Crystal & Symmetry & Case & Functional & Remark & Result \\
\hline
the reaction ScCpCl* → Sc(Cp)* + Cl* on Al/Sc-terminated Al3Sc(111) & - & - & harmonic transition-state theory on r²SCAN+rVV10//rev-vdW-DF2 & the same calculation in rev-vdW-DF2 missed its lab check on barriers; the saddle has no imaginary mode on a rigid slab & log10 of the forward rate constant in s⁻¹ (200 °C) 4.5; log10 of the forward rate constant in s⁻¹ (300 °C) 5.9; log10 of the forward rate constant in s⁻¹ (400 °C) 6.9; log10 of the backward rate constant in s⁻¹ (300 °C, per site at unit coverages) 12.2 \\
4H-CSi & - & complex of H at an interstitial site and O at an interstitial site, 4H polytype, charge 0, spin 1/2, about C1 symmetry, nucleus: H with 1 C at 1.09 Å, part of the defect, 2.24 Å from the atom with the most spin & HSE06 & this charge is never the stable one & principal ¹H hyperfine value (smallest in size) -2.06 MHz; principal ¹H hyperfine value (middle in size) 2.13 MHz; principal ¹H hyperfine value (largest in size) -3.20 MHz \\
gas-phase dissociation RhCp(cod) → Rh(cod) + Cp & - & cod: 1,5-cyclooctadiene & PBE0-D3(BJ)//ωB97X-D3(BJ) & not checked against measurements & bond dissociation energy at 0 K 3.87 eV \\
gaseous SiMe & - & name: methylsilicon & ωB97M-V without VV10//ωB97X-D3(BJ) & not checked against measurements & mean static electronic polarizability 7.80 Å³ \\
amorphous form of InGaZnO4 & - & O atom (bonded to 2 In and 2 Zn; 3.95 Å from the defect) at interstitial H (charge -1; as a hydroxyl; nearest metals Zn at 2.3 Å, Ga at 2.3 Å, In at 2.6 Å, Ga at 2.7 Å and Ga at 3.2 Å) & HSE06 on r²SCAN geometries & such values missed their lab check; a learned potential made the glass; it may ionize in a larger cell; metals trap two of the electrons, and in HSE06 such forms are almost never as stable as charge +1; includes a lasting rearrangement of the glass; the sign means little, as η is near 1 & quadrupole coupling C_Q of ¹⁷O 2.05 MHz \\
the reaction Ti(N(CH3)2)* → Ti(CH3NCH2)* + H* on Si-terminated TiSi(210) (axes b < c < a) & - & - & RPBE//rev-vdW-DF2 & this method puts whole depositions too far uphill & reaction energy (each species adsorbed separately) 0.39 eV \\
gas-phase reaction HfCl4(py) → HfCl4 + pyridine & - & py: pyridine & PBE0-D3(BJ) & - & Hf-N distance to the leaving ligand in the reactant 2.424 Å; total Wiberg-Mayer bond order to the leaving ligand 0.32; relaxed force constant of the bond that breaks 81 N/m; Bader charge on the leaving ligand in the reactant 0.07 e; electronic dissociation energy to unrelaxed fragments 141 kJ/mol \\
pair of neutral Nb atoms in vacuum & - & lowest electronic state found, relative to the separate atoms & scalar-relativistic CCSD(T) & not checked against measurements & interaction energy (1.1 Å apart) 109.4 eV; interaction energy (1.2 Å apart) 64.48 eV; interaction energy (1.3 Å apart) 36.65 eV; interaction energy (1.4 Å apart) 19.26 eV; interaction energy (1.5 Å apart) 8.532 eV; interaction energy (1.6 Å apart) 2.142 eV \\
transition state in the aqueous cleavage of the P-O bond of PO(OH)2-OPO(OH)2 (a cluster model of phosphosilicate glass) by water & - & 3 further explicit waters, in pure water, direct path with no adduct; at this point: P-O forms, P-O breaks and 3 H transfers & B3LYP-D4/C-PCM & - & P-O distance (bond to the leaving group) 1.848 Å; magnitude of the imaginary frequency 630 cm-1; P-O distance (forming bond) 1.782 Å; angle between the forming bond and the bond to the leaving group 172 degrees \\
cubic Mo & #229 & isolated 1.42 nm thick (100) slab, 9 atomic layers, 300 K, current along [001] & RPBE on rescaled r²SCAN geometries & not checked against measurements & ballistic conductance per width (Fermi level shifted by -0.2 eV) 15.4 G₀/nm; ballistic conductance per width (Fermi level shifted by -0.1 eV) 15.9 G₀/nm; ballistic conductance per width (Fermi level shifted by +0.1 eV) 18.1 G₀/nm; ballistic conductance per width (Fermi level shifted by +0.2 eV) 17.3 G₀/nm \\
Mg at the Σ3 (112)[1-10] symmetric tilt grain boundary in fcc Cu & - & one solute atom per 0.63 nm² & RPBE & only its sign in r2SCAN was checked against measurements & Rice-Wang change in the work of separation per solute atom (negative if embrittling) (solute left where the cleavage finds it) 0.01 eV \\
α-cristobalite SiO2 cut along the (101) plane and hydroxylated to 4.9 Q³ Si–OH groups per nm² & - & etch step (*O)3Si(CF3) + HF(g) + H2O(g) → (*O)2SiF(CF3) + *OH + H2O(g) (HF breaking the Si-O back bond, with H2O as the proton's relay), 1.63 nm² cell & r²SCAN+rVV10 & the saddle may be that of another motion & zero-point correction to the activation barrier (from the adsorbed state) 0.02 eV; zero-point correction to the transition-state energy (relative to the separated reactants) 0.19 eV \\
free-standing rock-salt (Fm-3m) MgO(110) slab with 10 cation layers & - & 2×2 cell, with 2 HF taken up on each face per 50 Å² cell & r²SCAN+rVV10 & not checked against measurements; sensitive to the arrangement of H; the k-mesh can miss a band edge & electron affinity (from the bulk band edge, mean of both faces) 1.35 eV \\
clean RuAl(110) slab & - & C atom (bonded to 3 H and N; one of 6 alike) of intact adsorbed SiH(NMe2)3, coverage 1.00 per nm² & r²SCAN ΔSCF on r²SCAN+rVV10 geometries & not checked against measurements; at best metastable, as a reacted form is lower & initial-state part of the C 1s shift (relative to C bonded to 3 H and N in gaseous SiH(NMe2)3, after adding the adsorbate-free surface's work function) 1.73 eV \\
In-Ga-Zn oxide (amorphous, 2:1:2 metal atomic ratio) & - & O atom (bonded to 2 In, 1 Ga and 1 Zn; 3.74 Å from the defect) at an O vacancy holding two H (charge 0; as two H on metals; the missing O was bonded to 3 In and 1 Ga; nearest metals Ga at 1.9 Å, In at 2.3 Å, In at 2.6 Å, In at 2.6 Å and Ga at 3.3 Å) & LAK on r²SCAN geometries & such values missed their lab check; a learned potential made the glass & quadrupole coupling C_Q of ¹⁷O 2.48 MHz \\
In-Ga-Zn oxide (amorphous, 4:2:3 metal atomic ratio) & - & O atom (bonded to 1 In and 3 Zn at 2.00 to 2.21 Å), defect-free, quenched sample 2 & r2SCAN & such values missed their lab check; a learned potential made the glass & quadrupole coupling C_Q of ¹⁷O -3.24 MHz; field-gradient asymmetry η 0.42 \\
Si3H8* dissociation to SiH3SiH2* and SiH3* on the Si-terminated TaSi2(10-12) surface at a precoverage of 9.2 Cl nm⁻² & - & 1.53 nm² cell & rev-vdW-DF2 & not checked against measurements; the surface itself rearranges; it may split as it lands; the layer rearranges into a higher form than its reference, and a lower one may exist; may include a further rebuilding of the surface; the layer is metastable & reaction energy (each species adsorbed separately) 1.38 eV \\
wurtzite AlN & P63mc & V on Al's site, neutral, 2 unpaired electrons, 1e20 defects/cm³ & r²SCAN + T-matrix and Boltzmann transport & this method missed its lab check; leaves out scattering by the defect's spin or reorientation & mean phonon-defect scattering rate from the force-constant change alone (2 THz) 0.20 ns⁻¹; mean phonon-defect scattering rate from the force-constant change alone (3 THz) 1.1 ns⁻¹; mean phonon-defect scattering rate from the force-constant change alone (4 THz) 4.7 ns⁻¹; mean phonon-defect scattering rate from the force-constant change alone (6 THz) 74 ns⁻¹; mean phonon-defect scattering rate from the force-constant change alone (8 THz) 47 ns⁻¹; mean phonon-defect scattering rate from the force-constant change alone (12 THz) 20 ns⁻¹ \\
a free-standing (101) film of 3 cation layers cut from non-polar orthorhombic (Pbcn) HfO2 & - & indexed on a 4.9 × 5.7 × 5.2 Å cell, bare & PBEsol on r²SCAN+rVV10 geometries & not checked against measurements; the film left that phase as it relaxed, and what it became depends on the search & excess energy per surface area (mean of both faces, relative to the crystal) 1.263 J/m²; energy relative to the bulk monoclinic (P21/c) phase 1205.4 meV per cation; magnitude of the difference between its faces' vacuum levels 0.03 eV \\
clean Si(111)-2×2 with adatoms & - & band of the wag of SiH2 bonded to Cl and Si (one mode per cell) at the reacting site after the step SiH2Cl2(g) → SiH2Cl* + Cl* (at an adatom and the nearest rest atom (bare Si and bare Si)), 1.5 nm² cell & rev-vdW-DF2 & the product may have lower forms & harmonic wavenumber 764 cm-1 \\
CoSi2 & Fm-3m & free-standing 1.23 nm thick (111) film, 12 atomic layers, both faces Si-terminated and cut 0.77 Å above the next Co layer, with 8.2 Cl atoms/nm² adsorbed in an ordered layer on the top face, 300 K, current along [10-1], by projection on atomic spheres & r2SCAN & - & share of the ballistic conductance (layer 6 from the top, Si) 2.2 %; share of the ballistic conductance (layer 7 from the top, Si) 2.4 %; share of the ballistic conductance (layer 8 from the top, Co) 17.7 %; share of the ballistic conductance (layer 9 from the top, Si) 2.9 %; share of the ballistic conductance (layer 10 from the top, Si) 2.9 %; share of the ballistic conductance (layer 11 from the top, Co) 27.2 % \\
O interstitial in an amorphous Ga-Zn mixed oxide (Ga:Zn = 5:1 by moles of metal) & - & at a site where it rests at charge 0 as a peroxide ion, with O bonded to Ga at 2.00 Å, Zn at 2.32 Å, and O bonded to Ga at 1.89 Å, Ga at 1.93 Å, Fermi level at the conduction band minimum, against ½O2 & HISS & a learned potential made the glass; not checked against measurements, and a related check on crystals missed; a single hole may be bound too weakly; one site in one model & formation energy (charge -1) -0.26 eV \\
natively oxidized Cu (modeled by Cu2O(100), 5.6 μ-OH/nm²) vs amorphous SiO2 (4.1 OH/nm²) & - & initial uptake of HfCl4 after the inhibitor aniline (100 Pa; a full layer wherever it stays), precursor at 10 Pa & transition-state theory on optB88-vdW//r²SCAN+rVV10 (no better than guessing on published processes) & r2SCAN+rVV10 missed its lab check on sticking probabilities; first steps on ideal surfaces, not a film's selectivity; one patch of a glass that a learned potential made; the limits are for a further step that takes 1 s or no time; the slab has a lower form; this approach missed its lab check on selectivity & lower limit of log10 of the uptake rate on oxidised Cu over that on SiO2 (150 °C) -21.0; lower limit of log10 of the uptake rate on oxidised Cu over that on SiO2 (250 °C) -17.7; lower limit of log10 of the uptake rate on oxidised Cu over that on SiO2 (350 °C) -15.5; upper limit of log10 of the uptake rate on oxidised Cu over that on SiO2 (150 °C) -17.8; upper limit of log10 of the uptake rate on oxidised Cu over that on SiO2 (250 °C) -15.2; upper limit of log10 of the uptake rate on oxidised Cu over that on SiO2 (350 °C) -13.3 \\
cubic BN & #216 & in shear on (111) along [11-2], other stresses relaxed & r2SCAN & - & shortest B-N distance (among the unstrained crystal's neighbours, at the highest stress) 1.51 Å; longest B-N distance (among the unstrained crystal's neighbours, at the highest stress) 1.70 Å \\
the reaction cyclo[CH2CH2CHCHCH]* → CpH* + H* on Ru/Si-terminated CsCl-type RuSi(110) & - & - & harmonic transition-state theory on RPBE//rev-vdW-DF2 & - & log10 of the forward rate constant in s⁻¹ (200 °C) 8.5; log10 of the forward rate constant in s⁻¹ (300 °C) 9.4; log10 of the forward rate constant in s⁻¹ (400 °C) 10.1; log10 of the backward rate constant in s⁻¹ (300 °C, per site at unit coverages) 9.5 \\
reaction Al(N(CH3)2)I2* → Al(N(CH3)2)I* + I* on Al-terminated θ-CuAl2(001) & - & - & rev-vdW-DF2 & - & Al-I distance in the transition state (breaking bond) 3.38 Å; magnitude of the transition state's imaginary frequency (rigid slab) 42 cm-1; net Bader charge on the adsorbate in the transition state -1.32 e; zero-point correction to the forward barrier -0.01 eV \\
C2H5* fragmentation step giving CH3* + CH2* on an Ru(0001) slab & - & - & r²SCAN+rVV10//rev-vdW-DF2 & the same calculation in rev-vdW-DF2 missed its lab check & activation barrier from the adsorbed reactant 0.98 eV \\
vacuum-separated Hf0.5Zr0.5O2 (010) slab containing 6 cation planes and constructed from the non-centrosymmetric orthorhombic structure (space group Pca2_1) & - & polar axis c, Hf and Zr in alternate planes, with 1 HF taken up on each face per 27 Å² cell & HSE06 on r²SCAN+rVV10 geometries & not checked against measurements & surface energy (mean of both faces, relative to the crystal and free HF at 0 K) 0.47 J/m2; energy relative to the bulk monoclinic (P21/c) phase and free HF at 0 K 196.7 meV per cation; energy of the crystal that it was cut from relative to the bulk monoclinic (P21/c) phase 66.5 meV per cation; energy change from the bare film (per HF taken up, negative if favorable) -2.251 eV \\
Y-substituted wurtzite GaN (8.33% cation-site substitution) & - & (0001) film at +2% biaxial strain, one quasi-random Ga44Y4N48 cell & r²SCAN+rVV10 & - & density 5.855 g/cm³; effective polar phonon frequency (perpendicular to c) 507 cm-1; effective polar phonon frequency (along c) 474 cm-1 \\
joint attack of aqueous HF and H3O⁺ on cluster-modeled low-k organosilicate (Si(CH3)3-OSiH3) with Si-O bond rupture & - & 3 further explicit waters, etchant at 1 mol/L, its parts already together, direct path with no adduct & ωB97M-V/SMD//B3LYP-D4 & this method missed its lab check & electronic energy of the reactant complex relative to the separated reactants -33.8 kJ/mol; electronic energy of the transition state relative to the separated reactants (Si-F forms, Si-O breaks and 3 H transfers) 21.1 kJ/mol; electronic energy of the product complex relative to the separated reactants -50.1 kJ/mol \\
isolated neutral Cl–La atom pair & - & lowest electronic state found, classical scattering by the repulsive part of the potential, by centre-of-mass energy & scalar-relativistic MP2 & not checked against measurements & momentum-transfer cross section (at 100 eV) 4.79 Å²; momentum-transfer cross section (at 300 eV) 2.86 Å²; momentum-transfer cross section (at 1000 eV) 1.40 Å²; momentum-transfer cross section (at 3000 eV) 0.682 Å² \\
gas-phase dissociative electron attachment e⁻ + V(NEtMe)3 → V(NEtMe)2⁻ + NEtMe & - & - & PBE0-D3(BJ)//ωB97X-D3(BJ) & not checked against measurements & thermochemical threshold energy at 0 K 2.62 eV \\